Calculated properties

We ran r²SCAN on Cd2SnGeO6 (R3) (at 12 GPa) and found that its theoretical E_g is 1.82 eV.